Calculated properties

interstitial O in amorphous Ga-Zn oxide (Ga:Zn = 1:2), at a site where it rests at charge 0 as a peroxide ion, with O bonded to Ga at 1.95 Å, Zn at 2.07 Å, Zn at 2.25 Å, and O bonded to Zn at 2.07 Å, Zn at 2.09 Å, Fermi level at the conduction band minimum, against ½O2 by DD-PBE0 (remark: a learned potential made the glass; not checked against measurements, and a related check on crystals missed; a single hole may be bound too weakly; one site in one model) → formation energy in charge state -1 -1.10 eV
CHC adsorbed on Al/Rh-terminated RhAl(110) by r2SCAN+rVV10//rev-vdW-DF2 (remark: the same calculation in rev-vdW-DF2 missed its lab check) → E_form using CH4 gas and H2 gas as references 3.29 eV
SiH3 on the Ru/Si-terminated CsCl-type RuSi(110) surface by r2SCAN+rVV10//rev-vdW-DF2 (remark: the same calculation in rev-vdW-DF2 missed its lab check) → E_form using SiH4 gas and H2 gas as references -1.46 eV
interstitial H near the interface of nitrided SiO2 on 4H-SiC(11-20), 3.8 Å into the amorphous SiO2 from interface 2, bonded to 1 N at charge +1, bonded to 1 Si at charge -1, Fermi level at the VBM of 4H-SiC, against H2 molecules by DFT (r2SCAN) (remark: one site in one model; not checked against measurements) → defect formation energy in charge state 0 2.31 eV, defect formation energy in charge state -1 3.06 eV
SiF2CH3 on Si-terminated tetragonal MoSi2(112) by RPBE//rev-vdW-DF2 (remark: the same calculation in rev-vdW-DF2 missed its lab check) → formation energy with CH4(g), SiH4(g), HF(g) and H2(g) as reference species -2.46 eV
CH3CH2CHC adsorbed on Rh(211) by RPBE//rev-vdW-DF2 (remark: the same calculation in rev-vdW-DF2 missed its lab check) → E_form using CH4 gas and H2 gas as references 3.89 eV
interstitial hydrogen near the interface between amorphous ZrO2 and the underlying amorphous Al2O3, z = 3.3 Å into a-ZrO2 (z = 0 at interface 1), nearest bonded atoms 1 O at q = +1 and 2 Zr at q = -1, εF = ε_VBM of a-ZrO2, μ set by molecular H2 by DFT (r2SCAN) (remark: one site in one model; not checked against measurements) → defect formation energy in charge state +1 -2.46 eV, defect formation energy in charge state 0 2.36 eV, defect formation energy in charge state -1 3.64 eV
interstitial H near the interface of pseudomorphic Si0.5Ge0.5 on Si(001), 8.1 Å into the Si0.5Ge0.5 from interface 1, bonded to 1 Ge + 1 Si at charge +1, bonded to 1 Si at charge -1, Fermi level at the VBM of Si0.5Ge0.5, against H2 molecules by hybrid DFT (HSE06) (remark: one site in one model; not checked against measurements) → defect formation energy in charge state +1 1.33 eV, defect formation energy in charge state 0 1.89 eV, defect formation energy in charge state -1 1.84 eV
Cl_O in amorphous In-Ga oxide (In:Ga = 1:2), O site originally coordinated by two Ga (1.84, 1.88 Å) and one In (2.17 Å), Fermi level at the CBM, referenced to ½Cl2 and ½O2 by DFT (r2SCAN) (remark: a learned potential made the glass; not checked against measurements; one site in one model) → formation energy in charge state +1 2.03 eV
interstitial O2 molecule in InGaZnO4 (amorphous), cavity-adjacent position occupied in the 0 charge state by spin-triplet O2, both O atoms uncoordinated by metal, εF at the CBM, chemical potential taken from O2 gas by HISS (remark: a learned potential made the glass; not checked against measurements, and a related check on crystals missed; without dispersion; one site in one model; includes a lasting rearrangement of the glass) → formation energy in charge state -1 -0.67 eV, formation energy in charge state -2 -1.48 eV
Ir(CH3)F5 on Al/Ir-terminated IrAl(110) by r2SCAN+rVV10//rev-vdW-DF2 (remark: the same calculation in rev-vdW-DF2 missed its lab check) → formation energy taking Ir(s), CH4(g), HF(g) and H2(g) as the reference states 1.64 eV
Mo(CH3C(CH2)(CH3)N) adsorbed on Mo/N-terminated β-Mo2N(001) by r2SCAN+rVV10//rev-vdW-DF2 (remark: the same calculation in rev-vdW-DF2 missed its lab check) → formation energy taking Mo(s), CH4(g), NH3(g) and H2(g) as the reference states 4.00 eV
CH2 adsorbed on Si-terminated C49-TiSi2(021) (axes a < c < b) by rev-vdW-DF2 (remark: this method missed its lab check) → E_form using CH4 gas and H2 gas as references 0.59 eV
surface-bound AlH(acac) on Ni(111), acac: acetylacetonate by RPBE//rev-vdW-DF2 (remark: the same calculation in rev-vdW-DF2 missed its lab check) → formation energy taking Al(s), CH4(g), H2O(g) and H2(g) as the reference states 3.83 eV
atomic H on Mo(111) by optB88-vdW//rev-vdW-DF2 (remark: the same calculation in rev-vdW-DF2 missed its lab check) → formation energy relative to H2(g) -0.55 eV
interstitial O in amorphous In-Ga-Zn oxide (In:Ga:Zn = 1:1:2), at a site where it rests at charge 0 as a peroxide ion, with O bonded to Ga at 1.97 Å, Ga at 2.05 Å, and O bonded to Ga at 1.92 Å, Zn at 1.95 Å, Fermi level at the conduction band minimum, against ½O2 by DD-PBE0 (remark: a learned potential made the glass; not checked against measurements, and a related check on crystals missed; one site in one model) → formation energy in charge state 0 0.76 eV
Cl on O's site in amorphous In-Ga-Zn oxide (In:Ga:Zn = 2:2:1), at an O site originally bonded to In at 2.21 Å, In at 2.23 Å, In at 2.29 Å, In at 2.44 Å, Fermi level at the conduction band minimum, against ½Cl2 and ½O2 by HISS (remark: a learned potential made the glass; not checked against measurements; one site in one model) → formation energy in charge state +1 1.45 eV, formation energy in charge state -1 2.15 eV
WCp2 adsorbed on W(110) by r2SCAN+rVV10//rev-vdW-DF2 (remark: the same calculation in rev-vdW-DF2 missed its lab check) → energy of formation from W(s), CH4(g) and H2(g) 9.27 eV
atomic C on Ru(10-11) by rev-vdW-DF2 (remark: this method missed its lab check) → E_form using CH4 gas and H2 gas as references 0.50 eV
atomic H adsorbed on Sc/Si-terminated ScSi(010) (axes c < a < b) by optB88-vdW//rev-vdW-DF2 (remark: the same calculation in rev-vdW-DF2 missed its lab check) → formation energy relative to H2(g) -0.41 eV
interstitial H in amorphous In-Ga-Zn-O with an In:Ga:Zn atomic ratio of 2:3:1, averaged across sites, EF at the CBM, relative to half the H2 energy by DFT (r2SCAN) (remark: a learned potential made the glass; not checked against measurements) → formation energy in charge state +1 -0.85 eV, formation energy E_f of the -1 charge state (-1 state restricted to the hydride) 1.17 eV
Ta(CH3OH)(CH3O)3N/ε-TaN(10-11) (N-terminated surface) by optB88-vdW//rev-vdW-DF2 (remark: the same calculation in rev-vdW-DF2 missed its lab check) → formation energy with Ta(s), CH4(g), H2O(g), NH3(g) and H2(g) as reference species -3.59 eV
an interstitial O2 molecule in amorphous Ga-Zn oxide (Ga:Zn = 1:1), at a site beside a void where it rests at charge 0 as a triplet O2 molecule, with O bonded to no metal, and O bonded to no metal, Fermi level at the conduction band minimum, against O2 gas by hybrid DFT (HSE06) (remark: a learned potential made the glass; not checked against measurements, and a related check on crystals missed; without dispersion; one site in one model; includes a lasting rearrangement of the glass) → formation energy in charge state -2 -0.99 eV
N2_i molecule in a-In-Ga-Zn-O at an In:Ga:Zn atomic ratio of 1:4:1, average over void-adjacent sites, EF = EC, referenced to gas-phase N2 by DD-PBE0 (remark: a learned potential made the glass; not checked against measurements; without dispersion) → formation energy in charge state 0 1.41 eV
Co(CH3NC(CH3)NCH2)(Me-amd) adsorbed on Al/Co-terminated CoAl(110), Me-amd: N,N'-dimethylacetamidinate by optB88-vdW//rev-vdW-DF2 (remark: the same calculation in rev-vdW-DF2 missed its lab check) → formation energy taking Co(s), CH4(g), NH3(g) and H2(g) as the reference states 7.23 eV
single Cl-for-O substitution in an amorphous oxide with cation composition In:Ga:Zn = 3:1:1, O site, original bond lengths 1.83 Å (Ga), 2.07 Å (In), 2.20 Å (In), Fermi energy at the CBM, relative to ½Cl2 and ½O2 by HISS (remark: a learned potential made the glass; not checked against measurements; one site in one model) → formation energy in charge state +1 1.89 eV
interstitial F in amorphous In-Ga-Zn oxide (In:Ga:Zn = 1:3:6), at a site where it rests at charge -1 as a fluoride ion, with F bonded to Zn at 2.06 Å, Zn at 2.09 Å, Zn at 2.23 Å, Fermi level at the conduction band minimum, against ½F2 by DFT (r2SCAN) (remark: a learned potential made the glass; not checked against measurements; one site in one model) → formation energy in charge state -1 -3.60 eV
CH2C(CH)OH adsorbed on Pt(111) by rev-vdW-DF2 (remark: this method missed its lab check) → formation energy referenced to gas-phase CH4, H2O and H2 2.70 eV
vacant O site near the boundary between non-crystalline HfO2 and non-crystalline InGa3Zn2O8, 6.3 Å deep in a-InGa3Zn2O8 from interface 1, bonded to 2 Ga and 1 In, for EF at the valence band edge of a-InGa3Zn2O8 and O2 molecules as the reservoir by hybrid DFT (HSE06) (remark: one site in one model; a nearby site is lower; a lower state of another sort isn't counted; a lower structure may be missing; not checked against measurements) → defect formation energy in charge state +2 -0.48 eV
Si(CH3)(N(C(CH3)(NCH(CH3)2))(CH(CH3)2)) adsorbed on Cu(111) by r2SCAN+rVV10//rev-vdW-DF2 (remark: the same calculation in rev-vdW-DF2 missed its lab check) → formation energy with CH4(g), SiH4(g), NH3(g) and H2(g) as reference species 6.39 eV
SiCl/Co(0001) by rev-vdW-DF2 (remark: this method missed its lab check; some starts fell apart, so it may be short-lived) → formation energy referenced to gas-phase SiH4, HCl and H2 -2.01 eV
interstitial O in amorphous In-Ga oxide (In:Ga = 2:1), at a site where it rests at charge 0 as a peroxide ion, with O bonded to Ga at 1.90 Å, In at 2.28 Å, and O bonded to Ga at 1.89 Å, In at 2.48 Å, Fermi level at the conduction band minimum, against ½O2 by DFT (r2SCAN) (remark: a learned potential made the glass; not checked against measurements, and a related check on crystals missed; one site in one model) → formation energy in charge state 0 0.76 eV, formation energy in charge state -2 -0.41 eV